DFT results

Q: What does r²SCAN give for the (001) surface plane of marrite (PbAgAsS3) (3.6 Å film)?
A: The electron affinity is 3.5 eV.

Task: estimate the GGA-PBEsol result for a v_{C}^{×} center (site 2 of 2) in ordered Si3.5Ge1.5C2 in #146 (42-atom cell, from the pure elements).
Answer: energy of formation 1.4 eV

Q: What does r²SCAN give for the (101) surface plane of Hf-Ni-Al compound Hf4NiAl in #124 (4.1 Å film)?
A: The average distance from each atom to its closest neighbor is 2.603 angstrom, the height difference between the highest and lowest nuclei in the film is 2.510 angstrom and the minimum interatomic distance is 2.386 angstrom.

Q: What does optB86b-vdW give for a Ru_{Co} center (site 1 of 2) in Ca2Co3O8 (calcium cobalt oxide) in #12 (1 in 6)?
A: The D(E) averaged from about 0.4 eV below to about 0.4 eV above EF is 0.532 states/eV per atom, the spin polarization near the Fermi level is -48.67 %, the total spin moment per cell is 6.543 μ_B and the largest local spin magnetic moment μ_spin is 1.615 μ_B.

Q: What does HSE give for the (110) surface of LaRu2AlO6 in Pmn21 (8.9 Å film) (remark: doubtful: the cell may not be fully relaxed)?
A: The calculated electronic band gap is 0.6 eV.

Q: What does HSE12s give for the (100) surface plane of Cu5Ge (copper germanide) in #12 (3.8 Å film)?
A: The calculated electronic band gap is 0.0 eV.

Task: estimate the r²SCAN+rVV10 result for the Hf-Sn compound Hf2Sn in #139.
Answer: D(E) averaged from about 0.2 eV below to about 0.2 eV above EF 0.465 states/eV per atom and average electron speed at the Fermi level 3.519 10⁵ m/s

Task: estimate the r²SCAN result for a v_{Al}^{×} center (2-fold site) in Fe-Al compound FeAl5 in #140 (24-atom cell).
Answer: D(E) averaged from about 0.4 eV below to about 0.4 eV above EF 0.446 states/eV per atom, spin polarization near the Fermi level -20.13 %, total spin moment per cell 5.072 μ_B and largest local spin magnetic moment μ_spin 1.640 μ_B